Simulation summary

We ran r2SCAN+D3(BJ) on tetragonal NbVO₅ (space group P4/nmm) (+0.75% uniaxial strain along [100]) and found that its computed band gap is 1.65 eV.

When triclinic AlSeF (space group P-1) is calculated with LDA, the computed band gap is 2.66 eV.

We ran HSE06+D3(BJ) on monoclinic In₂Bi₂Sb₂Te₉ (space group C2/m) and found that its computed band gap is 0.27 eV.

When rhombohedral Pd₃Mo (space group R-3m) is calculated with HSEsol, the computed band gap is 0.00 eV.